a near-interface As vacancy complexed with 2 H atoms at Al2O3/cation-terminated In0.5Ga0.5As(001) (2.0 Å into the In0.5Ga0.5As from interface 1, the upper cation-terminated (001) face of In0.5Ga0.5As against Al2O3) was studied in HISS (remark: one site in one model; includes a wider rearrangement of the stack; the same calculation in HSE06 missed its lab check), where its E_t − E_v (+1/-1), In0.5Ga0.5As equals 0.81 eV.